optB88-vdW//rev-vdW-DF2 predicts that the reaction MoF6* + Al* → MoF5* + AlF* on Mo(321) precovered with 5.4 Al per nm² (1.11 nm² cell) (remark: the same calculation in rev-vdW-DF2 missed its lab check on clean surfaces' barriers; the clean surface's value is doubtful; further bonds break past the saddle) has a TS energy shift, covered minus clean surface, gas-referenced of 0.68 eV.
optB88-vdW//rev-vdW-DF2 gives the reaction Ru(cymene)(chd)* + O* → Ru(cyclo[C(C(CH3)2)CHCHC(CH3)CHCH])(chd)* + OH* on Ru(0001) precovered with 7.5 O per nm² (1.59 nm² cell, chd: 1,3-cyclohexadiene, cymene: p-cymene) (remark: the same calculation in rev-vdW-DF2 missed its lab check on clean surfaces' barriers; it binds differently on the clean surface; the clean surface's cell may differ in width) a TS energy shift, covered minus clean surface, gas-referenced of 0.36 eV.